Simulation summary

FeTaO₄ (Pmc2₁) by r²SCAN => mass per unit volume 6.92 g/cm³, decomposition energy (negative if stable) 132 meV/atom, E_coh 6.37 eV atom⁻¹
ScIrS₃ (P1̄) by r²SCAN => mass per unit volume 5.70 g/cm³, decomposition energy (negative if stable) 32 meV/atom, E_coh 5.32 eV atom⁻¹
CuIrO₃ (P2₁2₁2) by r²SCAN => mass per unit volume 9.34 g/cm³, decomposition energy (negative if stable) 167 meV/atom, E_coh 4.62 eV atom⁻¹, DOS(E_F) 0.44 per eV per atom
LaYGa₂O₆ (Pmn2₁) by r²SCAN => mass per unit volume 6.72 g/cm³, decomposition energy (negative if stable) 37 meV/atom, E_coh 6.04 eV atom⁻¹